With RPBE on rescaled r²SCAN geometries, we obtain for a free-standing (110) slab, 1.21 nm thick, of cubic rhodium (Rh) (Fm-3m, cubic) (9 atomic layers, with 9.8 O atoms/nm² adsorbed in an ordered layer on the top face, 300 K, current along [1-10]) (remark: not checked against measurements; functionals differ widely on its moments) a ballistic conductance per unit width at E − EF = -0.2 eV of 21.6 G₀/nm, a ballistic conductance per unit width at E − EF = -0.1 eV of 23.3 G₀/nm, a ballistic conductance per unit width at E − EF = +0.1 eV of 24.1 G₀/nm and a ballistic conductance per unit width at E − EF = +0.2 eV of 25.3 G₀/nm.

Calculations on a free-standing 1.15 nm thick (111) film of Al (Fm-3m) (5 atomic layers, with 7.3 F atoms/nm² adsorbed in an ordered layer on the top face, 300 K, current along [1-21]) with RPBE on rescaled r²SCAN geometries (remark: not checked against measurements) yield a ballistic conductance per unit width of 17.1 G₀/nm, a ballistic conductance normalised to cross-sectional area of 1.13 ×10¹⁵ S/m², a specific ballistic conductance (G/A) divided by its bulk value of 0.764, a ratio of electrical conductivity to that of the bulk for a common constant relaxation time of 0.562 and a ballistic conductance normalised by that of the bare film for the same transport direction of 0.822.

Calculations on a free-standing (111) slab, 1.23 nm thick, of cubic cobalt disilicide (CoSi₂) (Fm-3m, cubic) (12 atomic layers, both faces Si-terminated and cut 0.77 Å above the next Co layer, 300 K, current along [1-21]) with PBEsol on rescaled r²SCAN geometries (remark: not checked against measurements) yield a ballistic conductance per unit width of 13.5 G₀/nm, a ballistic conductance normalised to cross-sectional area of 0.854 ×10¹⁵ S/m², a specific ballistic conductance (G/A) divided by its bulk value of 1.04 and a ratio of electrical conductivity to that of the bulk for a common constant relaxation time of 0.824.

Calculations on a free-standing (110) slab, 0.67 nm thick, of cubic molybdenum (Mo) (Im-3m, cubic) (3 atomic layers, with 7.1 N atoms/nm² adsorbed in an ordered layer on the top face, 300 K, current along [001]) with r2SCAN meta-GGA (remark: not checked against measurements) yield a ballistic conductance per unit width at E − EF = -0.2 eV of 8.64 G₀/nm, a ballistic conductance per unit width at E − EF = -0.1 eV of 8.26 G₀/nm, a ballistic conductance per unit width at E − EF = +0.1 eV of 7.82 G₀/nm and a ballistic conductance per unit width at E − EF = +0.2 eV of 7.46 G₀/nm.

Calculations on a free-standing (110) slab, 0.68 nm thick, of cubic iridium (Ir) (Fm-3m, cubic) (5 atomic layers, with 9.5 F atoms/nm² adsorbed in an ordered layer on the top face, 300 K, current along [1-10]) with PBEsol + non-self-consistent spin-orbit coupling on rescaled r²SCAN geometries (remark: not checked against measurements; functionals differ widely on its moments) yield a ballistic conductance per unit width of 12.1 G₀/nm, a ballistic conductance normalised to cross-sectional area of 1.38 ×10¹⁵ S/m², a specific ballistic conductance (G/A) divided by its bulk value of 0.710, a ratio of electrical conductivity to that of the bulk for a common constant relaxation time of 0.427 and a ballistic conductance normalised by that of the bare film for the same transport direction of 1.02.

With RPBE on rescaled r²SCAN geometries, we obtain for a free-standing (11-20) slab, 0.68 nm thick, of hexagonal ruthenium (Ru) (P6₃/mmc, hexagonal) (5 atomic layers, 300 K, current along [0001]) (remark: not checked against measurements; functionals differ widely on its moments) a ballistic conductance per unit width of 11.9 G₀/nm, a ballistic conductance normalised to cross-sectional area of 1.35 ×10¹⁵ S/m², a specific ballistic conductance (G/A) divided by its bulk value of 0.816, a ratio of electrical conductivity to that of the bulk for a common constant relaxation time of 0.437 and a majority-spin ballistic conductance fraction G_maj/(G_maj + G_min) of 51 %.

Calculations on a free-standing 3.07 nm thick (111) film of Al3Sc (Pm-3m) (13 atomic layers, with 3.5 H atoms/nm² adsorbed in an ordered layer on the top face, 300 K, current along [10-1]) with r2SCAN meta-GGA (remark: not checked against measurements) yield a ballistic conductance per unit width at E − EF = -0.2 eV of 15.5 G₀/nm, a ballistic conductance per unit width at E − EF = -0.1 eV of 14.1 G₀/nm, a ballistic conductance per unit width at E − EF = +0.1 eV of 15.3 G₀/nm and a ballistic conductance per unit width at E − EF = +0.2 eV of 14.8 G₀/nm.

Calculations on a free-standing 0.78 nm thick (110) film of Mo3Si (Pm-3n) (9 atomic layers, both faces Si-terminated, 300 K, current along [001]) with RPBE on rescaled r²SCAN geometries (remark: not checked against measurements) yield a ballistic conductance per unit width of 5.31 G₀/nm, a ballistic conductance normalised to cross-sectional area of 0.525 ×10¹⁵ S/m², a specific ballistic conductance (G/A) divided by its bulk value of 0.653 and a ratio of electrical conductivity to that of the bulk for a common constant relaxation time of 0.376.

Calculations on a free-standing (101) slab, 1.19 nm thick, of tetragonal tungsten disilicide (WSi₂) (I4/mmm, tetragonal) (12 atomic layers, both faces Si-terminated and cut 0.99 Å above the next W layer, 300 K, current along [1-1-1]) with RPBE on rescaled r²SCAN geometries (remark: not checked against measurements) yield a ballistic conductance per unit width at E − EF = -0.2 eV of 7.72 G₀/nm, a ballistic conductance per unit width at E − EF = -0.1 eV of 6.85 G₀/nm, a ballistic conductance per unit width at E − EF = +0.1 eV of 5.67 G₀/nm and a ballistic conductance per unit width at E − EF = +0.2 eV of 4.87 G₀/nm.

Calculations on a free-standing (0001) slab, 3.02 nm thick, of hexagonal molybdenum phosphide (MoP) (P-6m2, hexagonal) (19 atomic layers, both faces Mo-terminated, 300 K, current along [11-20]) with RPBE on rescaled r²SCAN geometries (remark: not checked against measurements) yield a ballistic conductance per unit width at E − EF = -0.2 eV of 22.6 G₀/nm, a ballistic conductance per unit width at E − EF = -0.1 eV of 23.6 G₀/nm, a ballistic conductance per unit width at E − EF = +0.1 eV of 20.9 G₀/nm and a ballistic conductance per unit width at E − EF = +0.2 eV of 20.6 G₀/nm.

With PBEsol on rescaled r²SCAN geometries, we obtain for a free-standing (001) slab, 0.78 nm thick, of tetragonal molybdenum disilicide (MoSi₂) (I4/mmm, tetragonal) (6 atomic layers, both faces Si-terminated and cut 1.29 Å above the next Mo layer, with 9.7 H atoms/nm² adsorbed in an ordered layer on the top face, 300 K, current along [110]) (remark: not checked against measurements) a ballistic conductance per unit width of 7.17 G₀/nm, a ballistic conductance normalised to cross-sectional area of 0.712 ×10¹⁵ S/m², a specific ballistic conductance (G/A) divided by its bulk value of 5.85 and a ratio of electrical conductivity to that of the bulk for a common constant relaxation time of 3.67.

With r2SCAN meta-GGA, we obtain for a free-standing (010) slab, 2.34 nm thick, of orthorhombic nickel monosilicide (NiSi) (Pnma, orthorhombic) (14 atomic layers, 300 K, current along [001]) (remark: not checked against measurements) a ballistic conductance per unit width at E − EF = -0.2 eV of 11.7 G₀/nm, a ballistic conductance per unit width at E − EF = -0.1 eV of 12.3 G₀/nm, a ballistic conductance per unit width at E − EF = +0.1 eV of 12.6 G₀/nm and a ballistic conductance per unit width at E − EF = +0.2 eV of 13.5 G₀/nm.

Calculations on a free-standing 1.27 nm thick (100) film of CoAl (Pm-3m) (9 atomic layers, both faces Al-terminated, 300 K, current along [011]) with r²SCAN on rescaled PBEsol geometries (remark: not checked against measurements) yield a ballistic conductance per unit width of 9.64 G₀/nm, a ballistic conductance normalised to cross-sectional area of 0.588 ×10¹⁵ S/m², a specific ballistic conductance (G/A) divided by its bulk value of 1.55, a ratio of electrical conductivity to that of the bulk for a common constant relaxation time of 1.60 and a majority-spin ballistic conductance fraction G_maj/(G_maj + G_min) of 72 %.

With PBEsol + non-self-consistent spin-orbit coupling on rescaled r²SCAN geometries, we obtain for a free-standing (110) slab, 4.04 nm thick, of cubic tungsten (W) (Im-3m, cubic) (18 atomic layers, 300 K, current along [1-1-1]) (remark: not checked against measurements) a ballistic conductance per unit width of 47.1 G₀/nm, a ballistic conductance normalised to cross-sectional area of 0.908 ×10¹⁵ S/m², a specific ballistic conductance (G/A) divided by its bulk value of 1.04 and a ratio of electrical conductivity to that of the bulk for a common constant relaxation time of 0.923.

With RPBE on rescaled r²SCAN geometries, we obtain for a free-standing 1.09 nm thick (010) film of TiSi (Pnma) (6 atomic layers, 300 K, current along [001]) (remark: not checked against measurements) a ballistic conductance per unit width of 3.86 G₀/nm, a ballistic conductance normalised to cross-sectional area of 0.272 ×10¹⁵ S/m², a specific ballistic conductance (G/A) divided by its bulk value of 1.16 and a ratio of electrical conductivity to that of the bulk for a common constant relaxation time of 0.607.

With PBEsol on rescaled r²SCAN geometries, we obtain for a free-standing (111) slab, 1.19 nm thick, of cubic zirconium nitride (ZrN) (Fm-3m, cubic) (9 atomic layers, both faces Zr-terminated, 300 K, current along [10-1]) (remark: not checked against measurements) a ballistic conductance per unit width of 10.1 G₀/nm, a ballistic conductance normalised to cross-sectional area of 0.664 ×10¹⁵ S/m², a specific ballistic conductance (G/A) divided by its bulk value of 0.580, a ratio of electrical conductivity to that of the bulk for a common constant relaxation time of 0.207 and a majority-spin ballistic conductance fraction G_maj/(G_maj + G_min) of 46 %.